orthorhombic MoS3 (molybdenum trisulfide) [Imma] ((001) biaxial strain, ε = -2%) was studied in CHGNet 0.3.0 (machine-learned potential), where its volume per atom equals 19 Å³ per atom.

Within PBEsol, CaMgAg4Se8 [I-4] is found to have a volume per atom of 23 Å³ per atom.

tetragonal Zn2STe [P-4m2] was studied in Stillinger-Weber (force field), where its volume per atom equals 24 Å³ per atom.

Within r²SCAN+rVV10, monoclinic Sn3Ge3Se2Te4 [Cm] (under an applied pressure of 6 GPa) is found to have a volume per atom of 25 Å³ per atom.